Computed values

Task: estimate the detailed balance with unit sticking on RPBE//rev-vdW-DF2 result for AlCl3* on Mo(111) (remark: the same calculation in rev-vdW-DF2 missed its lab check on binding energies).
Answer: log10 of the rate constant for desorption in s⁻¹ at 200 °C -12.9, log10 of the rate constant for desorption in s⁻¹ at 300 °C -7.7 and log10 of the rate constant for desorption in s⁻¹ at 400 °C -4.2